m-zirconium(IV) oxide, Cl_O–Sc_Zr, charge -1, spin 1/2, on the O site with 3 Zr at a mean 2.09 Å, about C1 symmetry, nucleus: Cl with 1 Sc at 2.40 Å, 2 Zr at 2.44 to 2.56 Å and 3 O at 2.69 to 2.74 Å, part of the defect, 2.44 Å from the atom with the most spin by PBEsol on HSE06 geometries (remark: the isotropic part lacks core polarization; in a test radical the isotropic part was over 25% off the all-electron value) → isotropic ³⁵Cl hyperfine coupling a -1.69 MHz, axial ³⁵Cl hyperfine coupling b (A∥ = a + 2b) 0.42 MHz